Simulation summary

Q: What does RPBE//rev-vdW-DF2 give for the reaction Rh(EtCp)(cod)* → Rh(cyclo[C(CHCH3)CHCHCHCH])(cod)* + H* on Rh(211) precovered with 7.9 NH per nm² (1.78 nm² cell, cod: 1,5-cyclooctadiene) (remark: the reactant is unbound in this method, so this means little)?
A: The barrier height from the adsorbed reactant to the transition state is 0.59 eV.

Q: What does rev-vdW-DF2 give for the reaction iPr-amd* → CH3CH(CH3)NC(CH2)NCH(CH3)CH3* + H* on Co/Si-terminated CoSi2(110) (iPr-amd: N,N'-diisopropylacetamidinate) (remark: this method missed its lab check)?
A: The barrier height from the adsorbed reactant to the transition state is 1.01 eV.

Q: What does optB88-vdW//rev-vdW-DF2 give for the reaction Mo((CH3)3CN)2Cl2* → Mo((CH3)3CN)Cl2* + (CH3)3CN* on Mo(110) precovered with 11.4 Si per nm² (1.75 nm² cell) (remark: the same calculation in rev-vdW-DF2 missed its lab check on clean surfaces' barriers; the surface itself rearranges; an adsorbed state may be short-lived; the barrier may be too high, as the path starts above the reactants' lowest state)?
A: The barrier height from the adsorbed reactant to the transition state is 0.92 eV.

Q: What does RPBE//rev-vdW-DF2 give for the reaction HfH(NH2)(Cp)* → HfH(Cp)* + NH2* on Hf/N-terminated HfN(100)?
A: The barrier height from the adsorbed reactant to the transition state is 1.29 eV.